Calculated properties

When B on N's site in BN [F-43m] (charge -1, spin 1/2, about C3v symmetry, nucleus: B with 4 B at 1.60 to 1.73 Å, part of the defect and with the most spin) is calculated with r2SCAN on HSE06 geometries, the nuclear quadrupole coupling constant of ¹¹B is 3.70 MHz and the site spin magnetisation (Voronoi-cell integration) is 0.342 electrons.